Calculated properties

Formula; Case; Theory; Result
Ru(EtCp)2 adsorbed on bare Co(0001); coverage 0.68 per nm², intact; rev-vdW-DF2; shortest interfacial C-Co bond, adsorbate C to substrate Co 2.22 Å
CpH adsorbed on bare CoSi2(111), ending in a Si-Co-Si trilayer; coverage 0.91 per nm², intact; r2SCAN+rVV10; "shortest interfacial C-Co bond, adsorbate C to substrate Co 2.19 Å; shortest interfacial C-Si bond, adsorbate C to substrate Si 1.94 Å; largest C-C bond length change, adsorbed minus free molecule 0.153 Å; largest-magnitude change in C-H bond length on adsorption (signed) 0.011 Å"
CH3N(C)CH3(ads) on CoAl(110) with Al/Co termination; -; rev-vdW-DF2; "nearest-neighbour C_ads–Co_surf distance 1.86 Å; nearest-neighbour C_ads–Al_surf distance 2.44 Å; length of the longest C-N bond within the adsorbed species 1.46 Å"
CH3NCH2(ads) on CoSi(100) with Co/Si termination; -; rev-vdW-DF2; "nearest-neighbour C_ads–Co_surf distance 2.00 Å; nearest-neighbour N_ads–Si_surf distance 1.89 Å; nearest-neighbour N_ads–Co_surf distance 2.02 Å; length of the longest C-H bond within the adsorbed species 1.10 Å; length of the longest C-N bond within the adsorbed species 1.47 Å"